DFT results

Task: estimate the r2SCAN result for ZrCuSi(210) surface [Pnma, orthorhombic].
Answer: surface energy 1.8 J/m2